| compound | case | functional | remark | log10 of the net rate per site in s⁻¹ at 250 °C, ignoring competing reactions | log10 of the net rate per site in s⁻¹ at 400 °C, ignoring competing reactions | log10 of the net rate per site in s⁻¹ at 550 °C, ignoring competing reactions |
|---|---|---|---|---|---|---|
| hydroxylated monoclinic HfO2(-111), with 2.3 terminal OH and 2.3 bridging OH per nm² | reaction O-H* + MoO2Cl2 → O-MoO2Cl* + HCl at a full inhibitor layer of butanethiol (bound by BuSH + OH* → C4H9S* + H2O; 3.8 per nm²), 1.31 nm² cell, gas at 10 Pa | transition-state theory on rev-vdW-DF2//r²SCAN+rVV10 | not checked against measurements; from a constrained structure, not a true saddle; the inhibitors move aside, over an unknown barrier; the products lie above the transition state; the separated products may be too high; with estimated vibrations | -7.5 | -5.4 | -4.2 |